First-principles data

When Cu2GeSSe2 (Cc, monoclinic) (temperature: 300) is calculated with a constant relaxation time in r²SCAN with spin-orbit coupling, the intrinsic (undoped) thermoelectric power at 300 K is -95 μV/K.